DFT results

Compound  System  Theory  Remark  Result
reaction Mo((CH3)3CN)2Cl2* + B* → Mo((CH3)3CN)2Cl* + BCl* on Mo(110)  -  harmonic transition-state theory on optB88-vdW//rev-vdW-DF2  the same calculation in rev-vdW-DF2 missed its lab check on barriers; the barrier may be far too high, as the path may not begin at the reactant's lowest pose  base-10 logarithm of the per-site forward rate constant in s⁻¹ at 200 °C and unit coverages 0.2; base-10 logarithm of the per-site forward rate constant in s⁻¹ at 300 °C and unit coverages 2.3; base-10 logarithm of the per-site forward rate constant in s⁻¹ at 400 °C and unit coverages 3.9; log10 of the site-normalized backward rate constant in s⁻¹ at unit coverages, 300 °C 6.3
the reaction Ru(tmm)(CO)3* → Ru(CO)3* + tmm* on Ru(0001) precovered with 7.5 NH per nm²  1.59 nm² cell, tmm: trimethylenemethane  harmonic transition-state theory on RPBE//rev-vdW-DF2  the barrier may be too high, as the path starts above the reactants' lowest state; DFT didn't follow the whole path; may be too fast, as any rise to the separated fragments isn't counted; the reactant is unbound in this method, so this means little  decadic logarithm of the forward rate coefficient in s⁻¹ at 200 °C -2.6; decadic logarithm of the forward rate coefficient in s⁻¹ at 300 °C 0.3; decadic logarithm of the forward rate coefficient in s⁻¹ at 400 °C 2.3